DFT results

Within HSE, HfSiO4 (Cmmm) (+2.4% biaxial strain in the (010) plane) (remark: doubtful: two programs disagree under PBEsol) is found to have a strain energy per atom of 27.57 meV atom⁻¹. Within PET-MAD-S 1.6 (machine-learned potential), Ti4GeC2P (P-6m2) (+0.5% uniaxial strain along [11-20]) is found to have a strain energy per atom of 0.199 meV atom⁻¹ and a uniaxial tensile stress (negative in compression) of 1.058 GPa. Within r²SCAN, AlLaSeTe (Pm) (uniaxial strain ∥ [010]: -1.5%) is found to have a strain energy per atom of 1.423 meV atom⁻¹ and a uniaxial tensile stress (negative in compression) of -1.087 GPa. MgBe3Ge4P8 (C2) (-2.25% biaxial strain in the (001) plane, other dimensions held) was studied in GGA-PBEsol (remark: doubtful: two programs disagree under PBEsol), where its strain energy per atom equals 12.75 meV atom⁻¹. MgPb3Sn2S6 (P3m1) (-1.5% biaxial strain in the (0001) plane, other dimensions held) was studied in r²SCAN, where its strain energy per atom equals 4.943 meV atom⁻¹ and its mean in-plane stress (negative in compression) equals -2.152 GPa. Sc3YN2 (P63/mmc) (-2.4% biaxial strain in the (0001) plane) was studied in PET-MAD-S 1.6 (machine-learned potential), where its strain energy per atom equals 16.26 meV atom⁻¹ and its mean in-plane stress (negative in compression) equals -6.858 GPa. Within rev-vdW-DF2, molybdenum hexafluoride (Pnma) (+1.5% strain along [001], no Poisson relaxation) is found to have a strain energy per atom of 0.117 meV atom⁻¹ and a uniaxial tensile stress (negative in compression) of 0.260 GPa. NiS6Ti3 (R-3) (uniaxial strain ∥ [1-100]: +1.5%) was studied in PET-OMAD-S (machine-learned potential), where its strain energy per atom equals 1.350 meV atom⁻¹ and its uniaxial tensile stress (negative in compression) equals 1.794 GPa. C6H14N4O6 (P21/c) (biaxially strained by +4.5% in the (100) plane, cell otherwise fixed) was studied in rVV10, where its strain energy per atom equals 4.784 meV atom⁻¹ and its mean in-plane stress (negative in compression) equals 1.613 GPa. Al4FeMn3 (P4/mmm) (-4.5% strain along [001], no Poisson relaxation) was studied in GGA-PBEsol, where its strain energy per atom equals 17.39 meV atom⁻¹ and its uniaxial tensile stress (negative in compression) equals -10.13 GPa. Within PET-OMat-S (machine-learned potential), AlLu4Mg3 (P4/mmm) ((001) in-plane biaxial strain of -1.2%) is found to have a strain energy per atom of 0.774 meV atom⁻¹ and a mean in-plane stress (negative in compression) of -0.389 GPa. Within MACE-MPA-0+D3(BJ) (machine-learned potential), ZrPtS4 (P2/m) (+2% biaxial strain in the (100) plane, other dimensions held) is found to have a strain energy per atom of 7.590 meV atom⁻¹ and a mean in-plane stress (negative in compression) of 2.862 GPa. Within GFN1-xTB (tight binding), CdPb3Te4 (R-3m) ((0001) in-plane biaxial strain of +2.4%) is found to have a strain energy per atom of 6.603 meV atom⁻¹ and a mean in-plane stress (negative in compression) of 1.554 GPa. Within r²SCAN, HgMg3Se8Zn4 (P3m1) ((0001) in-plane biaxial strain of -2%) is found to have a strain energy per atom of 6.760 meV atom⁻¹ and a mean in-plane stress (negative in compression) of -2.191 GPa. Within MACE-MPA-0 (machine-learned potential), Cu2Ta (Fd-3m) (biaxially strained by +1.6% in the (110) plane, cell otherwise fixed) is found to have a strain energy per atom of 7.603 meV atom⁻¹ and a mean in-plane stress (negative in compression) of 5.320 GPa. Hg5Se4Te (R3m) (+3% biaxial strain in the (0001) plane, other dimensions held) was studied in Stillinger-Weber (force field), where its strain energy per atom equals 17.46 meV atom⁻¹ and its mean in-plane stress (negative in compression) equals 3.047 GPa.